Calculated properties

Calculations on C11H15N3O6 in P-1 with r²SCAN+rVV10 yield an electron band mass of 35.00 m_0.

Calculations on Bi2SeS2 in R-3m with HSE06 with spin–orbit coupling yield an electron band mass of 0.20 m_0.

Calculations on TbAg3(CN)6·3H2O in P63/mcm with r²SCAN+rVV10 yield an electron band mass of 0.52 m_0.

Calculations on Na3Cd2TcO6 in C2/m with r²SCAN yield an electron band mass of 4.40 m_0.

With r²SCAN, we obtain for Y(CO3)F in P-62m an electron band mass of 2.10 m_0.

Calculations on Ba2ZnZrSe5 in Cmc21 with r²SCAN+rVV10 yield an electron band mass of 0.56 m_0.

Calculations on RbK2IF8 in I-4m2 with r²SCAN yield an electron band mass of 3.40 m_0.

With r²SCAN+rVV10, we obtain for NaOsH2Br8 in C2/m an electron band mass of 2.80 m_0.

Calculations on pyrochlore In2Ru2O7 with r²SCAN yield an electron band mass of 2.90 m_0.

Calculations on Ba6PdSe5 in C2/m with r²SCAN+rVV10 yield an electron band mass of 1.60 m_0.

Calculations on SnW2O8 in P2/c with r²SCAN yield an electron band mass of 0.92 m_0.

With r²SCAN+rVV10, we obtain for KNaAl2Br8 in R-3 an electron band mass of 0.36 m_0.